DFT results

With scalar-relativistic PBE0, we obtain for an isolated neutral N–Sc atom pair (head-on impact, CM-frame energies, lowest electronic state obtained) (remark: not checked against measurements; the basis may hold a barely bound electron too tightly) a turning-point distance for a collision energy of 300 eV of 0.543 Å.